* ZrFeIr (Imma, No. 74), (112) slab: r2SCAN meta-GGA surface energy γ 2.46 J m-2